DFT results

Formula, Theory, Remark, Breaking Ir-C bond distance at the TS [Å], "abs(ν_imag) at the TS, rigid slab [cm⁻¹]", net QTAIM charge on the adsorbate in the transition state [e], ZPE difference between transition state and initial state [eV]
ligand-dissociation step Ir(cyclo[CH2CHCHCHCHCH])* ⟶ Ir* + cyclo[CH2CHCHCHCHCH]* at the Ir(211) surface, rev-vdW-DF2, "a lower path, on which other bonds change too, may exist", 2.53, 152, -0.20, -0.06